monoclinic Au2F8Zn in C2/m
functional: r²SCAN+rVV10
electrons per atom (filled shells, Zn 3d): 9.9
band centre from the valence band top (filled shells, Zn 3d): -3.84 eV
electrons per atom (filled shells, Au 5d): 8.6
band centre from the valence band top (filled shells, Au 5d): -2.84 eV
electrons per atom (filled shells, F 2p): 5.6
band centre from the valence band top (filled shells, F 2p): -3.33 eV

UNpN2 in R-3m
functional: r²SCAN
volume: 15 Å³/atom

Ir3Te4Se2 in C2/m
functional: r²SCAN
states at Fermi level with spin-orbit coupling: 0.20 per eV per atom

orthorhombic La2Sn3Zn3 in Pmmm
functional: r²SCAN
energy of formation: -0.4 eV/atom

Cu2Au3Al2 in C2/m
functional: r²SCAN
permittivity at 633 nm (ε1): -13
permittivity at 633 nm (ε2): 16

orthorhombic Cs2IrS2 in Immm
functional: r²SCAN+rVV10
volume: 28 Å³/atom

Sc3SiN2 in P63/mmc
functional: r²SCAN
reflectance (450 nm): 43 %
reflectance (550 nm): 45 %
reflectance (633 nm): 49 %
reflectance (650 nm): 51 %

tetragonal Ca8HP5 in I-4
functional: r²SCAN
mean electron mass: 2.50 m_e